Calculated properties

compound	theory	remark	thermochemical threshold at 0 K [eV]
dissociative electron ionisation of an isolated SiH₃(SH) molecule into SiH₂(SH)⁺, atomic hydrogen and 2 outgoing electrons	PBE0-D3(BJ)//ωB97X-D3(BJ)	not checked against measurements	11.01
gas-phase dissociative ionization e⁻ + HfCpBr3 → HfBr3 + Cp⁺ + 2 e⁻	r²SCAN-D4//ωB97X-D3(BJ)	not checked against measurements	12.53